added sulfur atom in amorphous Ru50Ta50, averaged over cells
functional: r2SCAN on a learned potential's geometries
remark: a learned potential made the glass; too high, as those sites weren't relaxed in DFT
median energy of its other sites above the most stable: 2.03 eV